DFT results

1. Cs2TeI6 (space group Fm-3m, no. 225): vdW-DF3-opt2 formation energy -0.8 eV/atom